YLa2MgN in P4/mmm / DFT (PBEsol) / electronic density of states near the Fermi level (within about 0.4 eV): 0.834 states/eV per atom
Ag2Pt2AlGa in Pm / MS-B86bl (remark: doubtful: it includes the strain energy of another functional's geometry) / E_f: -0.44 eV per atom
Zn5Ag2Ru in Fmmm, neutral point defect V_Ru, supercell of 32 atoms / r²SCAN+SOC / electronic density of states near the Fermi level (within about 0.4 eV): 0.329 states/eV per atom
CdPb3SSe3, ultrathin sheet / r2SCAN meta-GGA (remark: doubtful) / electron affinity: 3.30 eV
Al2GaPSb2 in Cm, (010)-oriented surface, t_film = 10.5 Å / HSEsol / calculated Eg (direct): 1.470 eV
InGa4PSb4 in R3m, neutral Ga interstitial, 30-atom cell, from the pure elements / DFT (PBEsol) (remark: doubtful: it relaxed to a cell whose proportions differ from the given one's by over 8%) / defect formation energy: 1.30 eV
VLiRb2S4 in Fddd, (010)-oriented surface, t_film = 9.8 Å / r2SCAN meta-GGA / electron affinity: 4.26 eV
AlInSrGe2 in P3m1, point defect Tl_Al, 1 of 9 replaced / r2SCAN meta-GGA / energy of substitution: 0.65 eV
Ta2NbRu3 in P4/mmm, (110) surface, 6.4 Å film / PET-MAD-S 1.6 (machine-learned potential) / surface formation energy: 2.60 J m-2
Mg2BiVO6 in Cmcm, Se substituting for O (4-fold site), 1 in 24 / vdW-DF-cx (remark: doubtful: it includes the strain energy of another functional's geometry) / energy of substitution: 3.93 eV
Y3PdAl5 in P-62m / MACE-MPA-0 (machine-learned potential) / K0: 83 GPa
CsTlF2 in C2/m, (010) surface, 8.3 Å film / HSE12s / ionisation energy: 5.95 eV
FeCo5 in P4/mmm, (110) surface, 6.9 Å film / vdW-DF-C09 / work function: 4.39 eV
Rh5CoAl4 in P4/mmm / r2SCAN meta-GGA / electronic density of states near the Fermi level (within about 0.2 eV): 0.385 states/eV per atom / spin polarisation near the Fermi level: -52.79 % / modulus of rigidity (Hill average): 103.0 GPa / E_Hill: 265.6 GPa / C11: 351.8 GPa / C12: 138.7 GPa
Mg5GaSn in P4/mmm, Al substituting for Ga, 1 in 8 / r2SCAN meta-GGA / energy of substitution: 0.74 eV
Zn5PdPt4 in P4/mmm, (110)-oriented surface, t_film = 8.0 Å / r²SCAN+SOC (remark: doubtful) / electronic density of states near the Fermi level (within about 0.2 eV): 0.422 states/eV per atom
LuSF in R-3m, (11-20)-oriented surface, t_film = 5.8 Å / HSE06 hybrid DFT / electron affinity: 2.32 eV
In2GaP2Sb in I-4m2, (100) surface, 6.3 Å film / r2SCAN meta-GGA (remark: doubtful: the gap is so narrow that the bands may be crossed or inverted) / calculated Eg (direct): 0.470 eV
VSiSb in P4/nmm, (100)-oriented surface, t_film = 5.3 Å / DFT-LDA / spin polarisation near the Fermi level: -5.79 % / maximum local spin moment: 1.769 μB
PtSrO3 in Cmcm, neutral point defect V_Pt, supercell of 30 atoms / DFT-LDA (remark: doubtful: the moment doesn't fit the electron count, so bands are partly filled on this k-mesh) / net magnetic moment of the simulation cell (spin only): 1.827 μB / maximum local spin moment: 0.292 μB
stannite Cu2ZnGeS4 in I-42m, Sn substituting for S, 1 in 16 / r²SCAN+rVV10 / energy of substitution: 2.94 eV
SnSi7C2 in Cm, neutral point defect V_Si (site 7 of 7), 30 atoms per supercell, pure elements as reference / optB86b-vdW (remark: doubtful: it includes the strain energy of another functional's geometry) / defect formation energy: 1.95 eV
CeBaI4 in C2/c, neutral point defect Ce_Ba, supercell of 24 atoms / PBEsol+D3(BJ)-ATM / electronic density of states near the Fermi level (within about 0.4 eV): 1.600 states/eV per atom / spin polarisation near the Fermi level: 84.49 % / net magnetic moment of the simulation cell (spin only): 6.988 μB / maximum local spin moment: 1.482 μB
In2Ir in Fm-3m, (110)-oriented surface, t_film = 6.7 Å / r2SCAN meta-GGA (remark: doubtful) / electronic density of states near the Fermi level (within about 0.2 eV): 0.474 states/eV per atom
K3Ag3Os3I2Cl16 in P1, close pair / HSE06 hybrid DFT (remark: doubtful: it includes the strain energy of another functional's geometry) / pair binding energy (negative = bound): -0.058 eV
Ba2MgTeO6 in Fm-3m, W substituting for Te, 1 in 4 / GW (G₀W₀@PBEsol) / calculated largest spacing between adjacent energy levels near the Fermi level: 4.751 eV / calculated HOMO-LUMO energy gap ΔEHL: 4.751 eV
TaScMg2O6 in R3, neutral point defect V_O (site 2 of 2), supercell of 40 atoms / HSE06 hybrid DFT / average outward relaxation of the first-neighbor shell around the defect: -0.002 Å / maximum change in position of a host atom: 0.067 Å
InCo3Sc2 in P63/mmc / PET-OMat-S (machine-learned potential) / average volume per atom: 15.7 Å³/atom
RuSc6Te2 in P31m, point defect Mo_Sc (11-fold site), 1 of 18 replaced / DFT (PBEsol) / electronic density of states near the Fermi level (within about 0.4 eV): 0.852 states/eV per atom
SnPb3Te4 in Cmmm / revTPSS / calculated largest spacing between adjacent energy levels near the Fermi level: 0.462 eV / calculated HOMO-LUMO energy gap ΔEHL: 0.462 eV
IrCs2Cl4Br2 in I4/mmm, (100)-oriented surface, t_film = 11.1 Å / DFT (PBEsol) / calculated band gap Eg: 0.00 eV
epsilon-FeSi-type nickel monosilicide / WC / electronic density of states near the Fermi level (within about 0.4 eV): 0.358 states/eV per atom